First-principles data

Task: estimate the transition-state theory on r2SCAN+rVV10 result for the reaction Y(MeCp)3 → C18H20Y* + H* (by C-H scission, on the surface's metal atoms; Y(MeCp)3 = tris(methylcyclopentadienyl)yttrium) at a full inhibitor layer of aniline (bound by aniline → C6H6N* + ½ H2; 4.5 per nm²) on bare TiN(100) (1.78 nm² cell, gas at 10 Pa) (remark: not checked against measurements; a higher saddle may lie on the way; a product has no bond to the surface, and might desorb; assumes that the H is carried off; from a constrained structure, not a true saddle; other bonds change too; with estimated vibrations).
Answer: log10 of the net turnover frequency in s⁻¹ at 150 °C, neglecting competing reactions -32.0, log10 of the net turnover frequency in s⁻¹ at 250 °C, neglecting competing reactions -26.1 and log10 of the net turnover frequency in s⁻¹ at 350 °C, neglecting competing reactions -22.0

Q: What does HSE06-D3(BJ)//r2SCAN+rVV10 give for the reaction O-[C3H9Si]* + Mn(iPr-amd)2 → O-Mn(iPr-amd)* + [C3H9Si]iPr-amd (Mn(iPr-amd)2 = bis(N,N'-diisopropylacetamidinato)manganese) at a full inhibitor layer of (dimethylamino)trimethylsilane (bound by SiMe3(NMe2) + H* → SiC3H9* + C2H7N; 2.8 per nm²), less one molecule per cell, on a-SiO₂ (4.1 OH/nm²) (1.45 nm² cell) (remark: not checked against measurements; a higher saddle may lie on the way; an unconfirmed saddle; one patch of a glass that a learned potential made; the slab has a lower form)?
A: The transition-state level, with the zero of energy at the separated reactants is 2.20 eV.

Task: estimate the optB88-vdW//r2SCAN+rVV10 result for MoF6 adsorbed on a full inhibitor layer of butanethiol (bound by BuSH → C4H9S* + ½ H2; 5.9 per nm²) on clean (110) surface of molybdenum (1.54 nm² cell) (remark: not checked against measurements; the adsorbed precursor is ionized, so this holds only at about one per cell).
Answer: molecular E_ads, negative for exothermic adsorption -1.42 eV

Task: estimate the r2SCAN+rVV10 result for the reaction Hf(NMe2)4 → C8H23HfN4* + H* (by C-H scission; Hf(NMe2)4 = tetrakis(dimethylamido)hafnium) at a full inhibitor layer of benzenethiol (bound by PhSH → C6H5S* + ½ H2; 1.9 per nm²) on bare Ru(0001) (1.57 nm² cell) (remark: the inhibitors move aside, over an unknown barrier).
Answer: d(C–H) of the reacting pair at the TS 2.21 Å, d(H–Ru) of the reacting pair at the TS 1.68 Å and d(C–Ru) of the reacting pair at the TS 3.77 Å

Q: What does optB88-vdW//r2SCAN+rVV10 give for the reaction C5H14NSi* → CH2* + C4H12NSi* at a full inhibitor layer of (dimethylamino)trimethylsilane (bound by SiMe3(NMe2) → SiC5H14N* + ½ H2; 2.0 per nm²) on clean (100) surface of copper (1.01 nm² cell) (remark: r2SCAN+rVV10 missed its lab check on layers' densities and losses; an unconfirmed saddle)?
A: The energy barrier is 1.08 eV.

Q: What does rev-vdW-DF2//r2SCAN+rVV10 give for the reaction O-H* + Hf(NO3)4 → O-Hf(NO3)3* + HNO3 at a full inhibitor layer of bis(dimethylamino)dimethylsilane (bound by SiMe2(NMe2)2 + H* → SiC4H12N* + C2H7N; 1.7 per nm²) on amorphous HfO2 with 6.7 OH per nm² (1.19 nm² cell) (remark: not checked against measurements; one patch of a glass that a learned potential made)?
A: The energy change of reaction from isolated reactants to adsorbed products is -0.73 eV and the E(separated products) − E(separated reactants) is -1.11 eV.

Q: What does transition-state theory on r2SCAN+rVV10 give for WF6 adsorbed on a full inhibitor layer of aniline (bound by aniline → C6H6N* + ½ H2; 2.7 per nm²) on bare W(110) (1.48 nm² cell) (remark: not checked against measurements; the adsorbed precursor is ionized, so this holds only at about one per cell; with estimated vibrations)?
A: The E_a(molecular desorption, 400 °C) in the Arrhenius rate law is 1.05 eV, the base-10 logarithm of the Arrhenius A factor for non-dissociative desorption in s⁻¹ at 400 °C is 15.5, the log10 of the molecular desorption rate constant in s⁻¹ at 250 °C is 5.3, the log10 of the molecular desorption rate constant in s⁻¹ at 400 °C is 7.6 and the log10 of the molecular desorption rate constant in s⁻¹ at 550 °C is 9.0.

Task: estimate the transition-state theory on HSE06-D3(BJ)//r2SCAN+rVV10 result for tricarbonyl(trimethylenemethane)ruthenium adsorbed on a full inhibitor layer of aniline (bound by aniline + OH* → C6H6N* + H2O; 2.7 per nm²) on amorphous MoO₃ with an OH density of 4.1 nm⁻², as a model of native Mo oxide (1.46 nm² cell, gas at 10 Pa) (remark: not checked against measurements; one patch of a glass that a learned potential made; with estimated vibrations).
Answer: log10 θ_eq of the intact molecule at 250 °C, neglecting reactions -6.1

Task: estimate the r2SCAN+rVV10 result for H2 adsorbed on amorphous Al2O3 with 7.2 OH per nm², carrying the product of O-H* + MoOF4 → O-MoOF3* + HF (1.11 nm² cell) (remark: one patch of a glass that a learned potential made; the slab has a lower form).
Answer: minimum interatomic distance between H of the adsorbed molecule and Al of the substrate surface 2.57 Å and net QTAIM (Bader) charge of the adsorbed species 0.00 e